DFT results

* Mg-doped (10^16 cm⁻³) cubic GaN alloyed with 30% cubic AlN and grown at 1000 °C with an anion share of 1: VASP (PBEsol with hybrid band edges) acceptor transition level relative to the VBM 0.222 eV
* monoclinic ScBaRbGe$_2$O$_7$ (space group P2$_1$/m): r²SCAN calculated energy gap 4.76 eV
* cubic Ni$_4$MgTb (space group F$\bar{4}$3m): r²SCAN (remark: 4f moments left out) net magnetic moment μ 0.10 Bohr magnetons per atom
* tetragonal TaLuO$_4$ (space group I4$_1$/a): r²SCAN enthalpy of formation -3.51 eV per atom
* PbSnF8 (space group Pmma): HSE06 calculated energy gap 4.12 eV
* BiInO3 (space group Pnma): r²SCAN ionisation energy of a hydrogen-like donor 5.46 meV, a$_B$* of a hydrogen-like donor 27.2 Å, static permittivity ε$_s$ in the screened Coulomb potential of a point charge 49.5
* triclinic SnIn$_3$Br$_5$ (101) surface (space group P$\bar{1}$): r²SCAN+rVV10 surface energy γ 0.21 J/m2
* orthorhombic InAu$_5$K$_3$ (001) surface (space group Imma): r²SCAN+rVV10 workfunction 3.33 eV
* wurtzite ZnS: HSE06 calculated E$_g$^dir 3.44 eV [lab value: band gap = 3.91 eV (2H, 2 K, gap at Gamma)]
* crystal of GaSb grown at anion share 0.5 and a temperature of 700 °C, with zinc doping of 10^18.93 per cm³: VASP (PBEsol) decimal logarithm of the hole number density per cubic centimetre 19.58, acceptor transition level relative to the VBM 0.0105 eV, log10 of the solubility limit in cm⁻³ 20.69
* CsRh2As2 (space group I4/mmm): PBE density ρ 6.62 g/cc, energy relative to the most stable decomposition products -170 meV atom⁻¹, atomization energy per atom 4.24 eV per atom, electronic DOS g(E$_F$) 0.32 per eV per atom
* KCuSc2Te4 (space group R3m): r²SCAN+rVV10 enthalpy of formation -1.19 eV per atom
* neutral charge state of OV in 3C-SiC under an applied strain of (+0.3, +0.3, −1)%: ΔSCF r²SCAN with transition dipole from the orbitals excited-state radiative lifetime 29.4 ns
* rhombohedral AlCoBi$_2$O$_6$ (space group R3): r²SCAN+U density ρ 9.01 g/cc, energy relative to the most stable decomposition products 89 meV atom⁻¹
* BaPd2Sb2 (space group I4/mmm), (105) surface: r²SCAN+rVV10 surface energy γ 0.80 J/m2
* KCu3S2 (space group C2/m): r²SCAN density ρ 4.58 g/cc, energy relative to the most stable decomposition products 23 meV atom⁻¹, atomization energy per atom 3.65 eV per atom [lab value: density = 4.46 g/cm³ (CsAg3S2 type, X-ray density, X-ray diffraction)]